{"compound": "F2HLi", "space_group": "No. 166", "method": "PET-MAD-S 1.6 (machine-learned potential)", "volume per atom [Å³/atom]": 8}
{"compound": "AlNi3Ta2", "space_group": "No. 194", "method": "DFT-PBEsol", "volume per atom [Å³/atom]": 13}